r²SCAN+rVV10 gives NaBr(100) with a ScAl3(111) overlayer, coincidence cell 2 (remark: this method failed a lab check: work of separation) a work of separation of 0.290 J/m².
r²SCAN+rVV10 predicts that PtAs2(100) with a WTe2(001) overlayer (remark: this method failed a lab check: work of separation) has a work of separation of 0.468 J/m².
r²SCAN+rVV10 predicts that Fm-3m Ca(111) on P63/mmc Hf2S(10-10) has a work of separation of 1.70 J/m², a shortest distance across of 2.74 Å and a contact potential of -1.10 eV.
r²SCAN+rVV10 gives Pnma InSbS3(001) on R-3m RbTmS2(10-14) a work of separation of 0.668 J/m², a shortest distance across of 2.78 Å and an interface dipole of 1.03 eV.
r²SCAN+rVV10 gives IrSi(010) with a Ta2C(0001) overlayer a work of separation of 5.35 J/m², a shortest distance across of 2.56 Å and a contact potential of 0.0514 eV.
r²SCAN+rVV10 predicts that ZrN(100) with a Pd7Se4(100) overlayer has a work of separation of 2.34 J/m², a shortest distance across of 2.03 Å and a contact potential of 2.87 eV.
r²SCAN+rVV10 predicts that Ir(001) on a HfSiO4(100) (zircon structure) substrate (remark: this method failed a lab check: a work of adhesion's change between two substrates) has a work of separation of 1.26 J/m², a work of adhesion (at most twice the metal's surface energy) of 1.26 J/m² and a contact angle of 130 degrees.
r²SCAN+rVV10 predicts that Cu(001) on a TiO2-ended SrTiO3(001) (cubic perovskite structure) substrate (remark: this method failed a lab check: a work of adhesion's change between two substrates) has a work of separation of 1.26 J/m², a work of adhesion (at most twice the metal's surface energy) of 1.26 J/m² and a contact angle of 112 degrees.
r²SCAN+rVV10 gives HfB2(10-11) with a hexagonal C(0001) overlayer a work of separation of 0.456 J/m², a shortest distance across of 3.13 Å and a contact potential of 0.0226 eV.
r²SCAN+rVV10 gives Fe(100) with a HfIr3(100) overlayer a work of separation of 6.60 J/m², a shortest distance across of 2.55 Å and a contact potential of 1.36 eV.
r²SCAN+rVV10 gives CaZrO3(010) with a RbF(100) overlayer a work of separation of 1.50 J/m², a shortest distance across of 2.26 Å and an interface dipole of -2.43 eV.
r²SCAN+rVV10 gives Fd-3m La2Hf2O7(110) on I-42d CuAlS2(110) a work of separation of 0.954 J/m², a shortest distance across of 1.74 Å and an interface dipole of -1.33 eV.